At the r2SCAN ΔSCF level, a Ga atom (with a share of the trapped electrons; neighbours O at 1.84, 1.90 and 1.96 Å; nearest metal Ga at 2.46 Å; 4.71 Å from the defect) at an O vacancy holding one H (charge -1; as H on metal; the missing O was bonded to 3 Ga; nearest metals Ga at 1.7 Å, Ga at 1.8 Å, Ga at 2.5 Å, Ga at 3.0 Å and Ga at 3.7 Å) in amorphous-phase Ga₂O₃ (remark: not checked against measurements; a learned potential made the glass; metals trap two of the electrons, and in HSE06 such forms are almost never as stable as charge +1; without the cell's charged background, about 0.2 eV higher per unit of positive charge) shows an EB(Ga 2p) − ⟨EB(Ga 2p, defect-free film)⟩ of -0.43 eV.

At the PBE0-D3(BJ) on r2SCAN+rVV10 geometries level, one N2 molecule in vitreous Si₄O₅N₂ (lowest-energy site in one cell, centered 2.75 Å from the nearest atom of the pristine glass, shortest contact N–O 2.72 Å) (remark: not checked against measurements; a learned potential made the glass) shows a gas insertion energy E_ins (w.r.t. the free gas, negative for binding) of -0.06 eV.

At the B2GP-PLYP-D3(BJ)//ωB97X-D3(BJ) level, the gas-phase DEA pathway from IrF₃(OH) to the fragment anion OH⁻ and its neutral counterpart IrF₃ (remark: not checked against measurements) shows an Eth (thermochemical, 0 K) of 1.51 eV.

At the transition-state theory with Eckart tunneling on CCSD(T)//ωB97X-D3(BJ) level, gas-phase protolytic ligand exchange between TaF₅ and CH₃CH(CH₃)OH forming Ta(CH₃CH(CH₃)O)F₄ and HF (remark: the same calculation in ωB97M-V missed its lab check on rates; overstated, as the saddle lies below the reactants; its basis overbinds saddles with such heavy atoms, so the barrier is probably too low) shows a log10 of the bimolecular rate constant in cm³/(molecule·s) at 100 °C (high-pressure limit) of -12.4, a log10 of the bimolecular rate constant in cm³/(molecule·s) at 200 °C (high-pressure limit) of -13.0, a log10 of the bimolecular rate constant in cm³/(molecule·s) at 300 °C (high-pressure limit) of -13.3 and a log10 of the bimolecular rate constant in cm³/(molecule·s) at 400 °C (high-pressure limit) of -13.5.